Calculated properties

## Ti₂Sc₄Si₃N₃ (C2/c)
DFT-r2SCAN results
mean Bader basin volume (Sc): 10.2 Å³
mean Bader basin volume (Ti): 9.4 Å³
mean Bader basin volume (Si): 23.3 Å³
mean Bader basin volume (N): 13.2 Å³

## VCaSrF₆ (P3̄1c)
r2SCAN+U results
mean Bader basin volume (Sr): 17.8 Å³
mean Bader basin volume (Ca): 11.7 Å³
mean Bader basin volume (V): 10.5 Å³
mean Bader basin volume (F): 16.9 Å³

## Y2Rh3Ir3B4 (P2/m)
DFT-r2SCAN results
mean Bader basin volume (Y): 13.8 Å³
mean Bader basin volume (Rh): 15.9 Å³
mean Bader basin volume (Ir): 17.8 Å³
mean Bader basin volume (B): 7.5 Å³

## Ni₂La₂Ge₃ (Cmcm)
DFT-r2SCAN results
mean Bader basin volume (La): 21.3 Å³
mean Bader basin volume (Ni): 15.0 Å³
mean Bader basin volume (Ge): 21.7 Å³

## PuSrTl₂Se₄ (P2/m)
r2SCAN+rVV10 results
mean Bader basin volume (Tl): 31.4 Å³
mean Bader basin volume (Sr): 19.1 Å³
mean Bader basin volume (Pu): 20.7 Å³
mean Bader basin volume (Se): 34.9 Å³

## orthorhombic Cu₂BaS₂
DFT-r2SCAN results
mean Bader basin volume (Ba): 23.9 Å³
mean Bader basin volume (Cu): 13.4 Å³
mean Bader basin volume (S): 22.8 Å³

## PdFe₂Ba₃O₉ (P3̄m1)
r2SCAN+U results
mean Bader basin volume (Ba): 20.2 Å³
mean Bader basin volume (Fe): 7.2 Å³
mean Bader basin volume (Pd): 10.7 Å³
mean Bader basin volume (O): 11.7 Å³

## SrPo (Fm-3m)
r2SCAN+rVV10 results
mean Bader basin volume (Sr): 21.3 Å³
mean Bader basin volume (Po): 57.7 Å³